Sn-O bond breaking by HF<sub>2</sub>⁻(aq) in SnO<sub>2</sub> modeled as a Sn(OH)<sub>3</sub>-OSn(OH)<sub>3</sub> cluster, explicit solvation by 3 further H2O, 1 mol dm⁻³ etchant, mechanism in which the metal first coordinates the new ligand by LC-ωPBE-D3(BJ)/SMD//B3LYP-D4 (remark: this method missed its lab check; the change with temperature is unreliable; the metal has fewer neighbors than in many solids, so may react far more easily than its film; the metal may hold too few waters; ωB97M-V's barriers on metals are below measured ones; forms with a further bridge, which can be much lower, were left out) → log10(k<sub>Eyring</sub>/s⁻¹) per bond at 80 °C with 1 mol/L etchant 4.5
gaseous AsH2(OtBu), name: (tert-butoxy)arsine by G0W0@ωB97X-D3(BJ)//ωB97X-D3(BJ) (remark: not checked against measurements) → ionization energy of occupied level 14, counted from the highest, degenerate levels grouped 20.5 eV, ionization energy of occupied level 15, counted from the highest, degenerate levels grouped 22.5 eV, ionization energy of occupied level 16, counted from the highest, degenerate levels grouped 25.1 eV, ionization energy of occupied level 17, counted from the highest, degenerate levels grouped 30.6 eV
AlN, substitutional cobalt on the aluminum site, charge +1, spin 5/2, about C3v symmetry, nucleus: Al with 4 N at 1.88 to 1.94 Å, 3.1 Å from the atom with the most spin, mean of 3 alike by PBEsol on HSE06 geometries (remark: the isotropic part lacks core polarization) → isotropic component of the aluminum-27 hyperfine interaction 2.30 MHz, ²⁷Al anisotropic hyperfine constant b (A∥ = a + 2b) 1.01 MHz
thermal ALD of CuAl2 on Al/Cu-terminated θ-CuAl2(101) from Cu(acac)2, then Al(CH3)3, doses: 10 Pa for 2 s then 100 Pa for 10 s, with 5 s purges, acac: acetylacetonate by a mean-field microkinetic model on optB88-vdW//rev-vdW-DF2 (worse than guessing on published processes) (remark: this model missed its lab check; growth from the precursor alone may be false; the precursor already loosens a ligand as it lands; the model has no sink for the precursor's carbon, so any that stays limits growth; saturation is unsure, as dense layers rebuild the surface; no growth of CuAl2, with solid Al2O3 favoured; that may be false, as this functional puts deposition too far uphill) → net per-cycle Al growth at 100 °C 0.00 atoms/nm², net per-cycle Cu growth at 100 °C 0.00 atoms/nm²
β-Si3N4 in P63/m, Pd on Si's site, charge 0, spin 1, about C1 symmetry, nucleus: N with 2 Si at 1.72 to 1.73 Å and 1 Pd at 1.98 Å, 1.98 Å from the atom with the most spin by DD-PBE0 on HSE06 geometries (remark: the ground state is unsure) → a<sub>iso</sub>(¹⁴N) 7.14 MHz, dipolar hyperfine coupling T of ¹⁴N (A∥ = A<sub>iso</sub> + 2T) 3.32 MHz, spin-up minus spin-down electron count in the atom's Voronoi cell 0.134 electrons
amorphous In-Zn oxide (In:Zn = 2:1), Zn atom (bonded to 4 O; 3.90 Å from the defect) at an O vacancy holding two H (charge 0; as two H on metals; the missing O was bonded to 4 In; nearest metals In at 1.7 Å, In at 2.4 Å, In at 2.4 Å, In at 2.8 Å and Zn at 3.7 Å) by LAK on r2SCAN geometries (remark: such values missed their lab check; a learned potential made the glass; includes a lasting rearrangement of the glass) → ⁶⁷Zn quadrupolar coupling constant C_Q -14.3 MHz
Ni(tmeda)Cl<sub>2</sub>* + AlI<sub>2</sub>* → Ni(tmeda)Cl* + AlClI<sub>2</sub>* over Al-terminated NiAl(100), tmeda: tetramethylethylenediamine by harmonic transition-state theory on RPBE//rev-vdW-DF2 (remark: the barrier may be far too high, as the path may not begin at the reactant's lowest pose; only an estimate, as no saddle converged; further bonds break past the saddle) → common logarithm of the rate constant of the back reaction in s⁻¹ per site, at 300 °C and unit coverages 3.7
amorphous ternary oxide containing indium and gallium in a mole ratio of 3 to 1, O atom (bonded to 2 In and 1 Ga; 3.03 Å from the defect) at interstitial H (charge -1; as H on metal; nearest metals Ga at 1.7 Å, In at 2.3 Å, Ga at 2.9 Å, Ga at 3.2 Å and In at 3.3 Å) by r²SCAN (remark: such values missed their lab check; a learned potential made the glass; usually not the lowest form at this charge) → ¹⁷O quadrupolar coupling constant C_Q 3.21 MHz, asymmetry parameter of the nuclear quadrupole interaction 0.61
amorphous ternary oxide containing indium and gallium in a mole ratio of 1 to 5, O atom (neighbours Ga at 1.85 Å (which has 4 O), Ga at 1.97 Å (5 O), In at 2.07 Å (4 O)), melt-quench model no. 7, without defects, 1 eV smearing, energy calibration from the experimental ZnO peak position by LAK with a full core hole on r2SCAN geometries (remark: such values missed their lab check; a learned potential made the glass) → oxygen K-edge XAS onset (0.25 Mb cross-section threshold) 531.57 eV, intensity-weighted mean energy of the O K-edge absorption (528–548 eV) 538.53 eV, energy of the 1st of 2 peaks in the oxygen K-edge X-ray absorption spectrum 534.7 eV, energy of the 2nd of 2 peaks in the O K-edge XANES 539.0 eV
wurtzite GaN in P63mc, In on Ga's site next to Mn on Ga's site, charge +2, spin 1, about C1 symmetry, nucleus: In with 4 N at 2.08 to 2.18 Å, part of the defect, 3.25 Å from the atom with the most spin by HSE06 (remark: the isotropic part lacks core polarization) → Fermi contact hyperfine parameter a of ¹¹⁵In 45.7 MHz, axial component of the ¹¹⁵In hyperfine tensor, (A∥ − a<sub>iso</sub>)/2 3.10 MHz
the reaction Ir(CH2CHCH2)3* → Ir(CH2CHCH2)2* + CH2CHCH2* on Ir(111) precovered with 5.6 CO per nm², 1.61 nm² cell by rev-vdW-DF2 (remark: this method missed its lab check on clean surfaces' barriers; the barrier may be too high, as the path starts above the reactants' lowest state; no saddle was found on the path; it binds differently on the clean surface; the clean surface's value is doubtful) → shift in the gas-referenced energy maximum of the proposed path relative to the clean surface 0.59 eV
a-HfO<sub>2</sub>, one triplet O2 molecule, most stable location in one simulation box, center-to-nearest-atom distance in undisturbed glass: 2.48 Å, shortest contact: O···Hf 2.45 Å by rev-vdW-DF2 on r2SCAN+rVV10 geometries (remark: not checked against measurements; a learned potential made the glass; the search can miss sites where the gas takes an electron or reacts) → E<sub>sol</sub> (vs. free gas, < 0 if bound) 0.50 eV